Computed values

A15 Nb3Os (space group Pm-3n) by anisotropic Eliashberg theory in r²SCAN → superconducting transition temperature from anisotropic Eliashberg theory with the r2SCAN functional 1.8 K [observed: superconducting temperature = 1.1 K (A15, highest reported, composition may deviate from 3:1)]
cubic TaZr6N8 (space group Fm-3m) by anisotropic Eliashberg theory in r²SCAN → superconducting transition temperature from anisotropic Eliashberg theory with the r2SCAN functional 9.3 K
orthorhombic OsHoB2 (space group Pnma) by anisotropic Eliashberg theory in r²SCAN → superconducting transition temperature from anisotropic Eliashberg theory with the r2SCAN functional 4.1 K
rhombohedral W9C4 (space group R32) by anisotropic Eliashberg theory in r²SCAN → superconducting transition temperature from anisotropic Eliashberg theory with the r2SCAN functional 3.2 K
TiVMoB6 (space group P6mm) by anisotropic Eliashberg theory in r²SCAN → superconducting transition temperature from anisotropic Eliashberg theory with the r2SCAN functional 3.9 K
NaZn9Ga2 (space group I41/amd) by anisotropic Eliashberg theory in r²SCAN → superconducting transition temperature from anisotropic Eliashberg theory with the r2SCAN functional 0.7 K
hexagonal TiScLi2B6 (space group P-6m2) by anisotropic Eliashberg theory in r²SCAN → superconducting transition temperature from anisotropic Eliashberg theory with the r2SCAN functional 34.9 K
cubic NbZr6N8 (space group Fm-3m) by anisotropic Eliashberg theory in r²SCAN → superconducting transition temperature from anisotropic Eliashberg theory with the r2SCAN functional 12.3 K